Computed values

[LAK] NaAgCd4Ga2Se8 [Pm] (remark: doubtful: it includes the strain energy of another functional's geometry): enthalpy of mixing ΔH_mix from the Pmn21 end members AgCd₂GaSe₄ and NaCd₂GaSe₄ = 0.392 meV/atom